Compound & Symmetry & Case & Functional & Remark & Result \\
\hline
4H-SiC & - & molybdenum-on-silicon substitution, at the k site of Si, total magnetic moment 2 μ_B for q = 0 and 3 μ_B for q = -1 & r²SCAN & the spin is unsure; one charge would lose its carrier to a band; such values missed their lab check & structural relaxation energy of the q = 0 state from the atomic positions of the q = -1 state 0.27 eV; mean number of phonons emitted (Huang–Rhys factor) on relaxing in charge state 0 from the charge -1 geometry 3.8; effective harmonic phonon energy of the q = 0 potential energy curve in the 0/-1 configuration coordinate diagram 59 meV; structural relaxation energy of the q = -1 state from the atomic positions of the q = 0 state 0.20 eV; mean number of phonons emitted (Huang–Rhys factor) on relaxing in charge state -1 from the charge 0 geometry 2.9; effective harmonic phonon energy of the q = -1 potential energy curve in the 0/-1 configuration coordinate diagram 50 meV \\
m-HfO$_2$ & - & interstitial molybdenum atom, net magnetization 1 μB (q = +1), 0 μB (q = 0) & HISS & the spin is unsure; such values missed their lab check & structural relaxation energy of the q = +1 state from the atomic positions of the q = 0 state 0.88 eV; mean number of phonons emitted (Huang–Rhys factor) on relaxing in charge state +1 from the charge 0 geometry 24; effective harmonic phonon energy of the q = +1 potential energy curve in the +1/0 configuration coordinate diagram 28 meV; structural relaxation energy of the q = 0 state from the atomic positions of the q = +1 state 0.83 eV; mean number of phonons emitted (Huang–Rhys factor) on relaxing in charge state 0 from the charge +1 geometry 23; effective harmonic phonon energy of the q = 0 potential energy curve in the +1/0 configuration coordinate diagram 28 meV \\
alpha-quartz SiO2 & P3221 & vanadium (V, which isn't a vacancy) on Si's site, net spin 0 μB at charge +1 and 1 μB at charge 0 & r²SCAN & such values missed their lab check & structural relaxation energy of the q = +1 state from the atomic positions of the q = 0 state 1.12 eV; mean number of phonons emitted (Huang–Rhys factor) on relaxing in charge state +1 from the charge 0 geometry 20; effective harmonic phonon energy of the q = +1 potential energy curve in the +1/0 configuration coordinate diagram 47 meV; structural relaxation energy of the q = 0 state from the atomic positions of the q = +1 state 1.17 eV; mean number of phonons emitted (Huang–Rhys factor) on relaxing in charge state 0 from the charge +1 geometry 20; effective harmonic phonon energy of the q = 0 potential energy curve in the +1/0 configuration coordinate diagram 48 meV \\
diamond cubic Si & Fd$\bar{3}$m, No. 227 & interstitial hydrogen atom paired with a substitutional tin atom, net magnetization 1 μB (q = 0), 0 μB (q = -1) & DD-r²SCAN & one charge is never the lowest (negative U); such values missed their lab check & structural relaxation energy of the q = 0 state from the atomic positions of the q = -1 state 0.10 eV; mean number of phonons emitted (Huang–Rhys factor) on relaxing in charge state 0 from the charge -1 geometry 5.4; effective harmonic phonon energy of the q = 0 potential energy curve in the 0/-1 configuration coordinate diagram 18 meV; structural relaxation energy of the q = -1 state from the atomic positions of the q = 0 state 0.11 eV; mean number of phonons emitted (Huang–Rhys factor) on relaxing in charge state -1 from the charge 0 geometry 5.6; effective harmonic phonon energy of the q = -1 potential energy curve in the 0/-1 configuration coordinate diagram 19 meV \\
β-Si3N4 & P63/m & interstitial Au, net spin 0 μB at charge +1 and 1 μB at charge 0 & r²SCAN & such values missed their lab check & structural relaxation energy of the q = +1 state from the atomic positions of the q = 0 state 0.89 eV; mean number of phonons emitted (Huang–Rhys factor) on relaxing in charge state +1 from the charge 0 geometry 14; effective harmonic phonon energy of the q = +1 potential energy curve in the +1/0 configuration coordinate diagram 57 meV; structural relaxation energy of the q = 0 state from the atomic positions of the q = +1 state 0.96 eV; mean number of phonons emitted (Huang–Rhys factor) on relaxing in charge state 0 from the charge +1 geometry 15; effective harmonic phonon energy of the q = 0 potential energy curve in the +1/0 configuration coordinate diagram 57 meV \\
C & Fd-3m & vacancy of C, net spin 2 μB at charge 0 and 3 μB at charge -1, in a metastable form at charge 0 & HISS & such values missed their lab check & structural relaxation energy of the q = 0 state from the atomic positions of the q = -1 state 0.12 eV; mean number of phonons emitted (Huang–Rhys factor) on relaxing in charge state 0 from the charge -1 geometry 1.5; effective harmonic phonon energy of the q = 0 potential energy curve in the 0/-1 configuration coordinate diagram 82 meV; structural relaxation energy of the q = -1 state from the atomic positions of the q = 0 state 0.11 eV; mean number of phonons emitted (Huang–Rhys factor) on relaxing in charge state -1 from the charge 0 geometry 1.4; effective harmonic phonon energy of the q = -1 potential energy curve in the 0/-1 configuration coordinate diagram 78 meV \\
InGaZnO4 & P2/m & Sb on Ga's site, with its cations ordered, net spin 0 μB at charge +2 and 1 μB at charge +1 & DD-r²SCAN & one charge is never the lowest (negative U); such values missed their lab check & structural relaxation energy of the q = +2 state from the atomic positions of the q = +1 state 1.52 eV; mean number of phonons emitted (Huang–Rhys factor) on relaxing in charge state +2 from the charge +1 geometry 47; effective harmonic phonon energy of the q = +2 potential energy curve in the +2/+1 configuration coordinate diagram 29 meV; effective harmonic phonon energy of the q = +1 potential energy curve in the +2/+1 configuration coordinate diagram 26 meV; PL band width W(0 K) for hole capture by the +1 state 0.55 eV \\
wurtzite GaN & P63mc & interstitial Ti, net spin 1 μB at charge +3 and 2 μB at charge +2 & r²SCAN & from an extrapolated curve; such values missed their lab check & structural relaxation energy of the q = +2 state from the atomic positions of the q = +3 state 0.89 eV \\